DFT results

Q: What does transition-state theory on ωB97M-V//PBE0-D3(BJ) give for the gas-phase reaction Sn(NEt2)4 → SnH(NEt2)3 + EtN=CHMe (remark: not checked against measurements)?
A: The lg(k∞/s⁻¹) at T = 200 °C is -10.8, the lg(k∞/s⁻¹) at T = 300 °C is -6.6 and the lg(k∞/s⁻¹) at T = 400 °C is -3.6.

Task: estimate the transition-state theory on CCSD(T)//PBE0-D3(BJ) result for the gas-phase reaction AsH2(NiPr2) → AsH + HNiPr2 (remark: not checked against measurements; the products need a change of spin).
Answer: lg(k∞/s⁻¹) at T = 200 °C -5.4, lg(k∞/s⁻¹) at T = 300 °C -2.1 and lg(k∞/s⁻¹) at T = 400 °C 0.2